Formula  Space group  Method  Result
Cd3IO6  R-3, #148  r2SCAN  mean Bader charge (Cd) 1.34 e; mean Bader charge (I) 3.08 e; mean Bader charge (O) -1.19 e
Rb4CdBr6  R-3c, #167  r2SCAN+rVV10  electron mass (in the ab plane) 0.47 m_e; electron mass (along c) 0.46 m_e
Cs4Ta2S11  Pca21, #29  HSE06  computed least direct gap 2.65 eV; computed band gap with spin-orbit coupling 2.63 eV; computed least direct gap with spin-orbit coupling 2.63 eV
Tl3ScPu3S8  R-3m, #166  r2SCAN+rVV10  magnetic moment 0.00 μB per atom
C9H10ClN3O5Ru  P-1, #2  r2SCAN+rVV10  electron effective mass 16.00 electron masses
Sc2VTe4  Cm  HSE06  computed band gap 0.90 eV
Pd3Zn5  Cmmm, #65  r2SCAN  mean Bader charge (Pd) -0.55 e; mean Bader charge (Zn) 0.33 e
LiTaSiO5  P21/c, #14  r2SCAN  mean Bader basin volume (Li) 3.3 Å³; mean Bader basin volume (Ta) 8.9 Å³; mean Bader basin volume (Si) 2.8 Å³; mean Bader basin volume (O) 16.1 Å³
NiSiTe  Pca21, #29  r2SCAN  elastic constant (C44) 48.3 GPa; elastic constant (C55) 63.1 GPa; elastic constant (C66) 43.7 GPa
TiRhPtZn  I-4m2, #119  r2SCAN  plasma frequency 4.90 eV; rms Fermi velocity 6.40 ×10⁵ m/s; resistivity times mean free path 13.4 ×10⁻¹⁶ Ω m²; lowest plasma frequency 2.53 eV; highest plasma frequency 7.70 eV; resistivity times mean free path along best axis 5.54 ×10⁻¹⁶ Ω m²
TlSnVI6  P312, #149  r2SCAN+U+rVV10  field gradient Vzz (Tl) -2.51 ×10²¹ V/m²; field gradient's asymmetry (Tl) 0.00; field gradient Vzz (Sn) 1.04 ×10²¹ V/m²; field gradient's asymmetry (Sn) 0.00; field gradient Vzz (V) 0.054 ×10²¹ V/m²; field gradient's asymmetry (V) 0.00
ScZnSi  P63/mmc  r2SCAN  interband ε2 (3 eV) 14; interband ε2 (5 eV) 11